{"formula": "gaseous tris(dimethylamido)(methyl)tin (SnMe(NMe2)3)", "case": "Sn atom (bonded to 3 N and C), molecule in vacuo", "xc": "r²SCAN+rVV10", "distance from Sn to its nearest bonded N neighbour [Å]": 2.03, "longest Sn–N bond length [Å]": 2.04, "Sn–C bond length [Å]": 2.14}
{"formula": "α-quartz SiO2(0001) with 9.7 geminal silanols per nm²", "case": "Sn atom (in C8H26N4Sn; bonded to 4 N, and to O of the surface) of reacted Sn(NMe2)4 (turned into C8H26N4Sn (with H2 from the slab, on O)), coverage 0.70 per nm²", "xc": "r²SCAN+rVV10", "remark": "other products may be lower", "distance from Sn to its nearest bonded N neighbour [Å]": 2.01, "longest Sn–N bond length [Å]": 2.32, "Sn–O bond length to the surface [Å]": 2.05, "vertical distance above the highest heavy atom of the adsorbate-free surface [Å]": 2.1}
{"formula": "uncovered (111) face of iridium", "case": "Sn atom (bonded to 4 N, and to 2 Ir of the surface) of intact adsorbed Sn(NMe2)4, at a coverage of 0.98/nm²", "xc": "r²SCAN+rVV10", "remark": "partly dissociated, with a bond stretched by over 18%; at best metastable, as a reacted form is lower", "distance from Sn to its nearest bonded N neighbour [Å]": 2.08, "longest Sn–N bond length [Å]": 2.40, "Sn–Ir bond length to the surface [Å]": 2.77, "vertical distance above the highest heavy atom of the adsorbate-free surface [Å]": 2.4}
{"formula": "uncovered (110) face of molybdenum", "case": "Sn atom (in C4H12N2Sn; bonded to 2 N, and to 4 Mo of the surface) of reacted Sn(NMe2)4 (split into C4H12N2Sn (on Mo) and 2 × C2H6N (on Mo)), at a coverage of 0.89/nm²", "xc": "r²SCAN+rVV10", "remark": "other products may be lower", "distance from Sn to its nearest bonded N neighbour [Å]": 2.07, "longest Sn–N bond length [Å]": 2.20, "closest Sn–Mo contact distance to the surface [Å]": 2.67, "Sn-Mo bond length to surface (max) [Å]": 3.07, "vertical distance above the highest heavy atom of the adsorbate-free surface [Å]": 2.3}
{"formula": "Si(100)-(2×1), with one OH and one H on each dimer, and every OH on the same side of the row", "case": "Sn atom (in C6H19N3Sn; bonded to 3 N, and to Si of the surface) of reacted Sn(NMe2)4 (split into C6H19N3Sn (with H from the slab, on Si) and C2H6N (on Si)), coverage 0.85 per nm²", "xc": "r²SCAN+rVV10", "remark": "other products may be lower", "distance from Sn to its nearest bonded N neighbour [Å]": 2.04, "longest Sn–N bond length [Å]": 2.22, "Sn–Si bond length to the surface [Å]": 2.63, "vertical distance above the highest heavy atom of the adsorbate-free surface [Å]": 1.2}